Simulation summary

crystal & system & method & remark & shortest O-Al bond distance [Å] & maximum bond distance r$_{max}$(O–Al) [Å] & surface–adsorbate O–Al bond length [Å] \\
\hline
hydroxyl-terminated α-Al$_{2}$O$_{3}$(0001) at a bridging OH coverage of 15.3 nm⁻² & surface O atom (bonded to 2 Al, and to Al of the adsorbate; level with the adsorbate-free surface's top heavy atom) beside the adsorbed product of the step O-AlCl2* + H2O → O-AlCl(OH)* + HCl (earlier: AlCl3 monomer binds at O-H and loses Cl as HCl), coverage = 0.73/nm2 & r2SCAN+rVV10 & the product may have lower forms & 1.78 & 1.87 & 1.73 \\